Formula & Symmetry & Case & Method & Result & observed \\
\hline
orthorhombic perovskite KNbO$_3$ & - & -2.4% isotropic strain within the (001) plane & r2SCAN meta-GGA & unit-cell parameter a 3.871 Å; cell parameter along the b axis 5.579 Å; c-axis length 5.845 Å; density ρ 4.737 g cm⁻³; average nearest-neighbor distance 2.059 Å; smallest first-neighbour distance of potassium 2.744 Å & KNbO3 (perovskite, Amm2): a = 4.007 Å (on the paper's own axes); unstrained KNbO3 (rhombic, Amm2): density 4.64 g/cm³ \\
YPt2Zn3 & Cmmm & - & r2SCAN meta-GGA & unit-cell parameter a 5.266 Å; cell parameter along the b axis 9.110 Å; c-axis length 4.254 Å; density ρ 10.99 g cm⁻³; average nearest-neighbor distance 2.684 Å; average distance between Y and its 6 nearest neighbours 3.039 Å & - \\
SSb$_2$SeTe & P2$_1$/m & - & r²SCAN+D3(BJ) & unit-cell parameter a 7.102 Å; cell parameter along the b axis 4.073 Å; c-axis length 10.33 Å; density ρ 5.540 g cm⁻³; average nearest-neighbor distance 2.713 Å; angle between the a and c axes of the conventional cell 104.7 deg & - \\
Y$_2$ZnAl & P4/mmm, No. 123 & - & r2SCAN meta-GGA & unit-cell parameter a 3.559 Å; c-axis length 7.274 Å; density ρ 4.870 g cm⁻³; average nearest-neighbor distance 3.093 Å & - \\
ScGaAl$_2$N$_4$ & R3m, No. 160 & +1.5% isotropic strain within the (0001) plane & r2SCAN meta-GGA & unit-cell parameter a 3.241 Å; c-axis length 31.48 Å; density ρ 3.908 g cm⁻³; average nearest-neighbor distance 1.938 Å; smallest first-neighbour distance of scandium 2.039 Å; maximum first-shell Sc–neighbour separation r$_{max}$ 2.129 Å & - \\
Ga$_3$BP$_4$ & P-4m2, No. 115 & - & r2SCAN meta-GGA & unit-cell parameter a 3.669 Å; c-axis length 10.65 Å; density ρ 3.981 g cm⁻³; average nearest-neighbor distance 2.243 Å & - \\
BaScAgS$_2$Se & Cmcm, No. 63 & pressurized to 3 GPa & r2SCAN meta-GGA & unit-cell parameter a 3.997 Å; cell parameter along the b axis 13.60 Å; c-axis length 10.09 Å; density ρ 5.245 g cm⁻³; average nearest-neighbor distance 2.618 Å; smallest first-neighbour distance of selenium 2.561 Å & - \\
Rb$_2$TlInBr$_4$ & P2/m, No. 10 & - & r2SCAN meta-GGA & unit-cell parameter a 8.310 Å; cell parameter along the b axis 4.814 Å; c-axis length 8.335 Å; density ρ 4.279 g cm⁻³; average nearest-neighbor distance 3.380 Å; angle between the a and c axes of the conventional cell 109.5 deg & - \\
Hf2ZrS3Se3 & P3m1 & at 2 GPa & r²SCAN+D3(BJ) & unit-cell parameter a 3.669 Å; c-axis length 17.49 Å; density ρ 6.364 g cm⁻³; average nearest-neighbor distance 2.591 Å & - \\
CuAlGe$_2$O$_6$ & R3, No. 146 & pressurized to 8 GPa & r2SCAN meta-GGA & unit-cell parameter a 4.884 Å; c-axis length 13.17 Å; density ρ 6.074 g cm⁻³; average nearest-neighbor distance 1.864 Å; mean bond length between the Ge site and its 6 nearest neighbours 1.894 Å & - \\
Mn$_3$Fe$_5$ & R32, No. 155 & - & r2SCAN meta-GGA & unit-cell parameter a 6.851 Å; c-axis length 7.799 Å; density ρ 6.979 g cm⁻³; average nearest-neighbor distance 2.430 Å & - \\
Ti$_4$SnGeAs$_2$Te$_4$ & I-42m, No. 121 & pressurized to 6 GPa & r²SCAN+D3(BJ) & unit-cell parameter a 5.362 Å; c-axis length 15.85 Å; density ρ 7.601 g cm⁻³; average nearest-neighbor distance 2.737 Å; smallest first-neighbour distance of titanium 2.688 Å; maximum first-shell Ti–neighbour separation r$_{max}$ 2.968 Å & - \\